- AcLiSi in P6_3/mmc, hexagonal: r2SCAN meta-GGA avg. Bader charge (Li) 0.84 e, avg. Bader charge (Ac) 1.59 e, avg. Bader charge (Si) -2.42 e
- Ag4S4Zr in I-42m, tetragonal: r2SCAN meta-GGA avg. Bader charge (Ag) 0.40 e, avg. Bader charge (Zr) 1.97 e, avg. Bader charge (S) -0.90 e
- BaEuTe3Zn in Cmcm, orthorhombic: r²SCAN+rVV10 avg. Bader charge (Ba) 1.42 e, avg. Bader charge (Eu) 1.40 e, avg. Bader charge (Zn) 0.50 e, avg. Bader charge (Te) -1.11 e
- AgBaIn4 in Cmcm, orthorhombic: r2SCAN meta-GGA avg. Bader charge (Ba) 1.18 e, avg. Bader charge (Ag) -0.64 e, avg. Bader charge (In) -0.14 e
- LiBaLuO3 in Cmcm: r2SCAN meta-GGA avg. Bader charge (Li) 0.86 e, avg. Bader charge (Ba) 1.54 e, avg. Bader charge (Lu) 2.12 e, avg. Bader charge (O) -1.50 e
- AgCa3In3Sn2 in P-62m, hexagonal: r2SCAN meta-GGA avg. Bader charge (Ca) 1.37 e, avg. Bader charge (Ag) -0.86 e, avg. Bader charge (In) -0.20 e, avg. Bader charge (Sn) -1.32 e
- Rb2TaCl4F2 in C2/m: r²SCAN+rVV10 avg. Bader charge (Rb) 0.88 e, avg. Bader charge (Ta) 2.48 e, avg. Bader charge (Cl) -0.70 e, avg. Bader charge (F) -0.73 e
- C12H18BaN8O10 in C2, monoclinic: r²SCAN+rVV10 avg. Bader charge (Ba) 1.70 e, avg. Bader charge (C) 0.66 e, avg. Bader charge (O) -0.87 e, avg. Bader charge (N) -0.74 e, avg. Bader charge (H) 0.28 e
- ZnMoN2 in P63mc: r2SCAN meta-GGA avg. Bader charge (Zn) 1.07 e, avg. Bader charge (Mo) 1.73 e, avg. Bader charge (N) -1.40 e
- AgRbSe3 in C2/c, monoclinic: r²SCAN+rVV10 avg. Bader charge (Rb) 0.82 e, avg. Bader charge (Ag) 0.25 e, avg. Bader charge (Se) -0.36 e
- NaNp2Te6Tl3 in C2/m, monoclinic: r²SCAN+rVV10 avg. Bader charge (Na) 0.85 e, avg. Bader charge (Tl) 0.48 e, avg. Bader charge (Np) 1.68 e, avg. Bader charge (Te) -0.94 e
- InTe2Ti in P-3m1, trigonal: r²SCAN+rVV10 avg. Bader charge (In) 0.49 e, avg. Bader charge (Ti) 1.43 e, avg. Bader charge (Te) -0.96 e